TiN (titanium nitride) [Fm-3m, #225], interstitial boron (B_i), competing low-energy geometry, B–N coordination number 4, d(B–nearest ideal N site) = 1.84 Å; r²SCAN; shortest B-N distance: 1.61 Å